Computed values

NiTi4Zr (No. 123)
functional: r²SCAN
E_form: -0.09 eV atom⁻¹